{"formula": "the reaction AlH3(N(CH3)3)* → AlH3* + N(CH3)3* on Al-terminated Al3Ta(110)", "xc": "rev-vdW-DF2", "d_TS(Al-N), breaking bond [Å]": 2.75, "magnitude of the TS imaginary frequency with the slab atoms held fixed [cm-1]": 51, "net Bader charge of the adsorbate at the transition state [e]": -0.71, "ZPE correction to E_a,fwd [eV]": -0.05}